Simulation summary

Q: What does r2SCANh+SOC give for Sr2SnO4 (Cmce) (at 2.5 GPa)?
A: The average volume per atom is 14.5 Å³ per atom.